Simulation summary

r²SCAN+rVV10 run on CsAuBr4 in C2/c finished: 5p orbital population per Cs atom (occupied states) = 6.0, centre of gravity of the occupied Cs 5p states with respect to the top of the valence band = -6.36 eV, 5d orbital population per Au atom (occupied states) = 9.2, centre of gravity of the occupied Au 5d states with respect to the top of the valence band = -3.71 eV, 4p orbital population per Br atom (occupied states) = 5.4, centre of gravity of the occupied Br 4p states with respect to the top of the valence band = -1.36 eV